When the band of the rock of GeH2 bonded to Ge and Si (mixed with the rock of GeH2 bonded to Ge; motion of the slab's own bonds; one mode per cell) at the reacting site after the step Ge2H6(g) → Ge2H5* + H* (at neighbouring atoms of two dimers in one row (bare Si and bare Si)) on clean Si(001)-2×1 (2.4 nm² cell) is calculated with rev-vdW-DF2 (remark: the product may have lower forms; less sure, as it couples to atoms that were held), the harmonic wavenumber is 411 cm-1.